Compound, Functional, Remark, W interstitial(cy) migration barrier along [5-720] [eV]
W diffusion along the Σ13 (31-40)[0001] symmetric tilt grain boundary in hcp Ru, r²SCAN, this method missed its lab check; may depend on the cell's width, 2.25